Simulation summary

At the r2SCAN+D4 level, ScPoBr (space group Pmmn) shows an E_form of -1.47 eV per atom.
According to r2SCAN+rVV10, RbBr2 (space group C2/m) has an E_form of -1.33 eV per atom.
At the r2SCAN level, Cu6BaP2 (space group P4/mmm) shows an E_form of -0.38 eV per atom.
According to r2SCAN+rVV10, CdGaAlTe4 (space group I-4) has an E_form of -0.48 eV per atom.
According to r2SCAN, Sc3As2S (space group I4/mmm) has an E_form of -1.79 eV per atom.
At the r2SCAN+D4 level, ordered BiSbBr1.5Cl0.5 (space group Pm) shows an E_form of -0.58 eV per atom.
At the rev-vdW-DF2 level, AuICl2 (space group C2221) shows an E_form of -0.26 eV per atom.
At the r2SCAN level, γ-Li3PS4 shows an E_form of -1.08 eV per atom.
According to LDA, Sn2Pb2In (space group I4/mmm) has an E_form of 0.03 eV per atom.
At the r2SCAN+rVV10 level, GeAsP (space group Pmc2_1) shows an E_form of -0.04 eV per atom.
According to r2SCAN+rVV10, GaNaTe2 (space group Pna2_1) has an E_form of -0.68 eV per atom.
According to r2SCAN, Pd3La2Ge5 (space group Ibam) has an E_form of -0.82 eV per atom.